DFT results

- Ge2SiC3 (No. 36), gap: HSE06, wavelength: 589, thickness: 500: r²SCAN with independent particles and HSE06's gap, at long wavelengths long-wavelength refractive index (IPA) 2.62, long-wavelength birefringence in the independent-particle approximation 0.041
- Ca3AsCl3 (No. 221), gap: G0W0, wavelength: 589, thickness: 500: r²SCAN with independent particles and G0W0's gap, at long wavelengths long-wavelength refractive index (IPA) 1.91, long-wavelength birefringence in the independent-particle approximation 0.000
- NaMg4AlP4 (P-3m1), gap: HSE06, wavelength: 589, thickness: 500: r²SCAN with independent particles and HSE06's gap, at long wavelengths long-wavelength refractive index (IPA) 2.73, long-wavelength birefringence in the independent-particle approximation 0.036
- Ca2PdTiO6 (P21/m), gap: HSE06, wavelength: 589, thickness: 500: r²SCAN with independent particles and HSE06's gap, at long wavelengths long-wavelength refractive index (IPA) 2.66, long-wavelength birefringence in the independent-particle approximation 0.156
- MoTaLiO6 (No. 159), gap: G0W0, wavelength: 285, thickness: 500: r²SCAN with independent particles and G0W0's gap, at long wavelengths long-wavelength refractive index (IPA) 2.42, long-wavelength birefringence in the independent-particle approximation 0.001
- Li2Ge3ON4 (Cm), gap: HSE06, wavelength: 589, thickness: 500: r²SCAN with independent particles and HSE06's gap, at long wavelengths long-wavelength refractive index (IPA) 2.07, long-wavelength birefringence in the independent-particle approximation 0.030
- RbNbB6O12 (R-3c), gap: HSE06, wavelength: 196, thickness: 500: r²SCAN+rVV10 with independent particles and HSE06's gap, at long wavelengths long-wavelength refractive index (IPA) 1.72, long-wavelength birefringence in the independent-particle approximation 0.106
- SnSrSeS (No. 99), gap: own, wavelength: 589, thickness: 500: r²SCAN with independent particles and r²SCAN+rVV10's gap, at long wavelengths long-wavelength refractive index (IPA) 4.04, long-wavelength birefringence in the independent-particle approximation 1.576
- ZnC4O4 (I-4), gap: HSE06, wavelength: 589, thickness: 500: r²SCAN with independent particles and HSE06's gap, at long wavelengths long-wavelength refractive index (IPA) 1.87, long-wavelength birefringence in the independent-particle approximation 0.542
- Sr13Sn5Te18 (Cm), gap: HSE06, wavelength: 589, thickness: 500: r²SCAN+rVV10 with independent particles and HSE06's gap, at long wavelengths long-wavelength refractive index (IPA) 2.95, long-wavelength birefringence in the independent-particle approximation 0.293
- InRbSi2S6 (No. 140), gap: HSE06, wavelength: 589, thickness: 500: r²SCAN+rVV10 with independent particles and HSE06's gap, at long wavelengths long-wavelength refractive index (IPA) 2.01, long-wavelength birefringence in the independent-particle approximation 0.201
- PaLiF6 (No. 225), gap: own, wavelength: 589, thickness: 500: r²SCAN with independent particles and r²SCAN's gap, at long wavelengths long-wavelength refractive index (IPA) 1.49, long-wavelength birefringence in the independent-particle approximation 0.000
- Au2CuCs3As2 (No. 12), gap: HSE06, wavelength: 589, thickness: 500: r²SCAN with independent particles and HSE06's gap, at long wavelengths long-wavelength refractive index (IPA) 2.65, long-wavelength birefringence in the independent-particle approximation 0.266
- TlAu(CN)4 (C2/m), gap: own, wavelength: 589, thickness: 500: r²SCAN with independent particles and r²SCAN's gap, at long wavelengths long-wavelength refractive index (IPA) 1.81, long-wavelength birefringence in the independent-particle approximation 0.321
- Tc4O11F6 (No. 2), gap: G0W0, wavelength: 589, thickness: 500: r²SCAN+rVV10 with independent particles and G0W0's gap, at long wavelengths long-wavelength refractive index (IPA) 2.20, long-wavelength birefringence in the independent-particle approximation 0.295
- SrLiSb (No. 62), gap: HSE06, wavelength: 589, thickness: 500: r²SCAN+rVV10 with independent particles and HSE06's gap, at long wavelengths long-wavelength refractive index (IPA) 2.94, long-wavelength birefringence in the independent-particle approximation 0.040
- LiGeCl3 (R-3), gap: HSE06, wavelength: 589, thickness: 500: r²SCAN with independent particles and HSE06's gap, at long wavelengths long-wavelength refractive index (IPA) 1.80, long-wavelength birefringence in the independent-particle approximation 0.024
- Pb5Ba3S8 (No. 160), gap: own, wavelength: 589, thickness: 500: r²SCAN+rVV10 with independent particles and r²SCAN+rVV10's gap, at long wavelengths long-wavelength refractive index (IPA) 2.87, long-wavelength birefringence in the independent-particle approximation 0.055
- PtPdCsSe3 (No. 12), gap: own, wavelength: 589, thickness: 500: r²SCAN+rVV10 with independent particles and r²SCAN+rVV10's gap, at long wavelengths long-wavelength refractive index (IPA) 3.15, long-wavelength birefringence in the independent-particle approximation 0.785
- ordered LiBr1.5Cl0.5O2 (No. 1), gap: HSE06, wavelength: 589, thickness: 500: r²SCAN+rVV10 with independent particles and HSE06's gap, at long wavelengths long-wavelength refractive index (IPA) 1.85, long-wavelength birefringence in the independent-particle approximation 0.665
- InRbSiO4 (No. 33), gap: HSE06, wavelength: 589, thickness: 500: r²SCAN+rVV10 with independent particles and HSE06's gap, at long wavelengths long-wavelength refractive index (IPA) 1.64, long-wavelength birefringence in the independent-particle approximation 0.018
- MgCl2 (Pnma), gap: HSE06, wavelength: 589, thickness: 500: r²SCAN+rVV10 with independent particles and HSE06's gap, at long wavelengths long-wavelength refractive index (IPA) 1.72, long-wavelength birefringence in the independent-particle approximation 0.018 [expt.: MgCl2 (hexagonal): refractive index 1.59 (at 589 nm, lower of two listed values)]
- AuAgCs3I5 (No. 9), gap: HSE06, wavelength: 1550, thickness: 500: r²SCAN+rVV10 with independent particles and HSE06's gap, at long wavelengths long-wavelength refractive index (IPA) 1.99, long-wavelength birefringence in the independent-particle approximation 0.065
- ordered Sr0.5Ca0.5SiN2 (No. 82), gap: HSE06, wavelength: 589, thickness: 500: r²SCAN with independent particles and HSE06's gap, at long wavelengths long-wavelength refractive index (IPA) 2.09, long-wavelength birefringence in the independent-particle approximation 0.042